1. YPd2Sb, (11-20)-cut slab, about 11 Å thick (on the ordered crystal's own axes), with Ag for the outermost Pd: BLYP vacuum work function 3.71 eV
2. Co2ZnGe(110) slab (P4/mmm), 10.0 Å film: DFT-PBEsol vacuum work function 4.92 eV
3. PdAl3(100) slab (Pnma), 10.1 Å film: DFT-r2SCAN (remark: doubtful: the cells may differ in a second way, such as a distortion that only some of them made, so their differences needn't come from the stated change) vacuum work function 4.45 eV
4. WAs2 (tungsten diarsenide) (Cmc2_1), (110) facet, 12.6 Å film: DFT-r2SCAN vacuum work function 3.55 eV
5. Ni2Au3CuSn6(11-20) slab (P-31m), 7.2 Å film: AM05 vacuum work function 3.96 eV
6. MgZrPdCu (F-43m), (110) surface, 9.1 Å film: r2SCAN+SOC vacuum work function 3.66 eV
7. Na2IrO4(001) slab (C2/m), 10.4 Å film: DFT-PBEsol vacuum work function 4.32 eV
8. ScTi2Zn6(10-10) slab (P6/mmm), 6.4 Å film: rev-vdW-DF2 vacuum work function 4.53 eV
9. Hf3Zr2Ti2N7 (C2/m), (100) surface, 9.8 Å film: DFT (LDA) vacuum work function 3.14 eV
10. Ca3Ir2B(110) slab (C2/c), 12.2 Å film: DFT-r2SCAN vacuum work function 2.91 eV
11. La2Sc, (110) film, about 10 Å thick: DFT-HSE06 vacuum work function 2.78 eV
12. Nb2WS6 (C2/m), sheet, 1 layer: r2SCAN+rVV10+SOC vacuum work function 5.68 eV
13. Sc5Pd4Au(101) slab (P4/mmm), 12.8 Å film: DFT-r2SCAN vacuum work function 3.68 eV
14. CsRh2As2 (I4/mmm), (101) surface, 7.7 Å film: DFT-PBEsol vacuum work function 3.92 eV
15. V2AuS4(110) slab (Imm2), 9.2 Å film: HSE12s vacuum work function 4.95 eV
16. HfPdCu(110) slab (P4/mmm), 7.1 Å film: DFT-PBEsol vacuum work function 4.33 eV
17. TiSi (titanium monosilicide), (010)-cut slab, about 8 Å thick: DFT (LDA) vacuum work function 3.83 eV
18. La2O (P4/mmm), (110) surface, 7.7 Å film: HISS vacuum work function 2.39 eV
19. Ti7Sn4(10-11) slab (R-3m), 14.3 Å film: DFT-r2SCAN vacuum work function 3.77 eV
20. NiFe(100) slab (P4/nmm), 6.1 Å film: DFT-r2SCAN vacuum work function 4.15 eV
21. Ca2Pd6Si(0001) slab (R-3m), 15.1 Å film: HISS vacuum work function 4.36 eV
22. Heusler Ni2CuSb(110) slab, 6.3 Å film: DFT-PBEsol vacuum work function 4.70 eV
23. IrCu3Al6(11-20) slab (P3m1), 8.3 Å film: r2SCAN+SOC vacuum work function 4.72 eV
24. Hf2TaRu (P4/mmm), (110) surface, 11.3 Å film: rVV10 vacuum work function 4.44 eV